- Hf(NEtMe)4 adsorbed on bare Ru(0001), coverage 0.63 per nm², intact: rev-vdW-DF2 closest bonding distance of adsorbate Hf to surface Ru 2.85 Å